Computed values

formula & system & method & remark & result \\
\hline
V_O defect in the interface region of a-ZrO$_2$ on a-SiO$_2$ & at a depth of 1.4 Å in amorphous SiO$_2$ from interface 2, with 2 Si and 1 Zr nearest neighbors & DFT-HSE06 & one site in one model; this method missed its lab check & E(+2/0) − E$_V$, with E$_V$ of amorphous ZrO$_2$ 3.64 eV; conduction band minimum of amorphous ZrO$_2$ minus the (+2/0) charge transition level 1.43 eV; E(+2/0) − E$_V$, with E$_V$ of amorphous SiO$_2$ 4.11 eV; conduction band minimum of amorphous SiO$_2$ minus the (+2/0) charge transition level 3.36 eV \\
V_O–H complex near the a-ZrO$_2$/a-Al$_2$O$_3$ interface & at a depth of 5.4 Å in amorphous ZrO$_2$ from interface 1 & DFT-r2SCAN & one site in one model; the glass itself may hold the carrier; includes a wider rearrangement of the stack; its depth differs with its charge; the same calculation in HSE06 missed its lab check & E(+1/-1) − E$_V$, with E$_V$ of amorphous ZrO$_2$ 3.56 eV \\